First-principles data

MgVCo2 in P4/mmm, neutral antisite cobalt on the vanadium sublattice (Co(V)), pure-element reservoirs, 32-atom supercell
functional: DFT (PBEsol)
energy of formation: 0.91 eV

Ca2LaZn3 in P4/mmm
functional: WC
remark: doubtful: it includes the strain energy of another functional's geometry
E_form: -0.17 eV/atom

Nb6RuAu in Pm-3, cobalt-for-ruthenium substitution (Co(Ru)), 1 out of 4
functional: r2SCAN meta-GGA
density of electronic states g(E) within roughly 0.4 eV on either side of the Fermi level: 0.842 states/eV per atom

SnGe3C2 in P3m1, (11-20) surface, 7.2 Å film
functional: r2SCAN meta-GGA
average nearest-neighbor distance: 1.966 angstrom
film thickness measured between the outermost atomic centers: 6.707 angstrom
shortest nearest-neighbor distance: 1.852 angstrom